r²SCAN predicts that a near-interface C dangling bond with three Si neighbours in SiO₂ on the polar 4H-SiC surfaces (0.8 Å into the 4H-SiC from interface 2, the C face, (000-1), of 4H-SiC against SiO2, total charge +1, reaction: among the atoms of C-H + H on an anion, a step that breaks C-H and C-H and forms H-H) (remark: one path at one site in one model; the same calculation in HSE06 missed its lab check) has an energy of the initial state relative to the neutral dangling bond alone, H2 in the gas and a hole at the valence edge of 4H-SiC of -1.34 eV.